DFT results

When the reaction cyclo[CH(SiCl3)CHCHCHCH]* → cyclo[CH(SiCl2)CHCHCHCH]* + Cl* on Si-terminated C54-TiSi2(111) is calculated with optB88-vdW//rev-vdW-DF2 (remark: the same calculation in rev-vdW-DF2 missed its lab check), the reaction barrier measured from the adsorbed reactant is 1.02 eV and the TS energy vs. gas-phase reactant is 0.12 eV.

When the reaction Zn(hfac)* → Zn* + hfac* on Ru(0001) (hfac: hexafluoroacetylacetonate) is calculated with rev-vdW-DF2 (remark: this method missed its lab check; the saddle has no imaginary mode on a rigid slab; an earlier saddle may be higher), the reaction barrier measured from the adsorbed reactant is 0.09 eV.